First-principles data

Task: estimate the r2SCAN result for a neutral Mg vacancy in BaMg2Ag9 (I41/amd) (Mg-rich).
Answer: energy of formation 0.96 eV

Q: What does r2SCAN give for AlCTaTi (0001) (#164)?
A: The specific surface energy is 2.39 J m⁻².